crystal & symmetry & system & functional & remark & defect formation energy [eV] \\
\hline
SrZnBiH & P3m1 & neutral strontium monovacancy, 36-atom simulation cell, with respect to the elemental phases & r2SCAN+SOC & doubtful: it includes the strain energy of another functional's geometry & 3.68 \\
ordered Mg$_{0.5}$Zn$_{0.5}$S$_{0.875}$Se$_{0.125}$ & Pm & neutral sulfur monovacancy (site 2 of 7), 32-atom simulation cell, with respect to the elemental phases & r2SCAN+D3(BJ) & doubtful: it includes the strain energy of another functional's geometry & 4.55 \\
CaPdIn$_5$ & P4/mmm & neutral indium monovacancy (12-fold site), 28-atom simulation cell, with respect to the elemental phases & PET-OMat-S (machine-learned potential) & - & 0.85 \\
Mg4Ta3TiN8 & R-3m & neutral Ta vacancy, 32-atom cell, from the pure elements & HSE06 hybrid DFT & doubtful: it includes the strain energy of another functional's geometry & 4.17 \\
K$_2$HN$_3$C$_3$O$_3$ & Cmcm & neutral carbon monovacancy (site 1 of 2), 24-atom simulation cell, with respect to the elemental phases & HSE06 hybrid DFT & - & 4.04 \\
Ba$_3$SnN & Pm$\bar{3}$m & neutral tin self-interstitial, 40-atom simulation cell, with respect to the elemental phases & DFT (PBEsol) & - & -0.57 \\
ScGa5Al2N8 & Cm & neutral N vacancy (site 4 of 8), 32-atom cell, from the pure elements & DFT (PBEsol) & - & 4.43 \\
TiNbCAs & P$\bar{3}$m1 & neutral carbon-on-titanium antisite, 32-atom simulation cell, with respect to the elemental phases & r2SCAN meta-GGA & - & 7.45 \\
Al$_3$B$_2$P$_3$As$_2$ & R3m & neutral arsenic-on-aluminum antisite (next to 3 As and 1 P), 70-atom simulation cell, with respect to the elemental phases & HSE06 hybrid DFT & doubtful: it includes the strain energy of another functional's geometry & 2.43 \\
TaW$_2$CN$_2$ & P3m1 & neutral nitrogen monovacancy (next to 3 Ta and 3 W), 24-atom simulation cell, with respect to the elemental phases & PET-MAD-S 1.6 (machine-learned potential) & - & 2.06 \\
Sc6PtSn2 & P31m & neutral Pt interstitial, 27-atom cell, from the pure elements & MACE-MPA-0 (machine-learned potential) & - & -0.91 \\
Hf$_2$Zr$_2$Al$_3$ & Cmmm & neutral aluminum monovacancy, 28-atom simulation cell, with respect to the elemental phases & r2SCAN meta-GGA & - & 3.10 \\
GaAl$_5$P$_3$As$_3$ & Pmm2 & neutral aluminum monovacancy (site 1 of 5), 24-atom simulation cell, with respect to the elemental phases & SevenNet-l3i5 (machine-learned potential) & - & 2.78 \\
SrLaRu$_2$Ge$_2$ & P4mm & neutral ruthenium-on-lanthanum antisite, 24-atom simulation cell, with respect to the elemental phases & AM05 & doubtful: it includes the strain energy of another functional's geometry & 4.26 \\
Co2In3 & P-3m1 & neutral In interstitial, 30-atom cell, In-rich & r2SCAN meta-GGA & - & 1.70 \\
W$_3$Ni$_2$N & P4$_1$32 & neutral nickel monovacancy, 24-atom simulation cell, with respect to the elemental phases & optPBE-vdW & doubtful: it includes the strain energy of another functional's geometry & 2.43 \\